Sc2V2PtCu [P4/mmm], at 8 GPa
functional: DFT-PBEsol
relative change in volume ΔV/V_0: -5.416 %

LaY₂NbO₇ [Cmcm, #63]
functional: HSE06@PBE
calculated lowest direct band-gap energy E_dir: 5.021 eV

InCu₃O₂ [R3̄m, #166]
functional: DFT-PBE
E_f: -0.46 eV atom⁻¹

InGa₃Al₂N₆ [P3m1, #156], +2% biaxial strain in the (11-20) plane, other dimensions held
functional: HSE06@PBE
calculated lowest direct band-gap energy E_dir: 1.943 eV

Fe₃Co₄PtPd₄ [Pmm2, #25]
functional: EAM (force field)
volume: 12.9 Å3/atom

tetragonal CaTiO₃
functional: WC
remark: doubtful: it includes the strain energy of another functional's geometry
E_f: -3.35 eV atom⁻¹
measured: CaTiO3 (β): formation enthalpy = -1660.6 kJ/mol (298 K)

ZrS₂ [P6₃mc, #186]
functional: DFT (LDA)
remark: doubtful: it includes the strain energy of another functional's geometry
E_f: -1.69 eV atom⁻¹
measured: ZrS2 (P-3m1): formation enthalpy = -1.956 eV/atom (298 K)

CuBr, isolated sheet, on the lattice of CuI
functional: DFT-PBEsol
average distance from each atom to its closest neighbor: 2.407 angstrom
out-of-plane distance between the outermost atoms: 3.404 angstrom
average nearest-neighbor distance at the 4-coordinate Br site: 2.515 angstrom